Computed values

- HfSnO₄ [No. 88]: r²SCAN (remark: doubtful: the cell and its end members may not have kept one structure) ΔE_mix vs. P42/nmc HfO₂ and P42/nmc SnO₂ -25.66 meV atom⁻¹